According to ωB97X-D3(BJ), the pre-reaction complex of the gas-phase insertion WOCl4 + SiHCl → WO(SiHCl2)Cl3 (singlet spin state) has a W-Cl distance (bond that the reaction breaks) of 2.43 Å, a W-Cl Mayer bond order (bond that the reaction breaks) of 0.65, a W-Si distance (bond that the reaction forms) of 3.19 Å, a W-Si Mayer bond order (bond that the reaction forms) of 0.18, a Si-Cl distance (bond that the reaction forms) of 2.39 Å and a Si-Cl Mayer bond order (bond that the reaction forms) of 0.57.